Calculated properties

crystal & case & functional & remark & VBM depth below vacuum [eV] \\
\hline
Sn$_2$SO & freestanding sheet, biaxial in-plane strain ε = -1% & GGA-PBEsol & doubtful & 5.04 \\
GeBiSbS4 & sheet & MS2 & doubtful & 5.23 \\
ordered HfSe$_{1.5}$S$_{0.5}$ & freestanding sheet, +1.6% uniaxial strain along the shortest lattice vector & PBE0@PBE & - & 6.40 \\
SbInSeTe$_2$ & freestanding sheet & GGA-PBE & doubtful & 4.92 \\